Computed values

Calculations on CdAu2SiSeS3 [Cm] with GW (G0W0 from r2SCAN) yield a calculated band gap of 1.77 eV.
Calculations on Na2BeCl4 [Pnma] with HSE06 hybrid DFT yield a calculated band gap of 7.00 eV.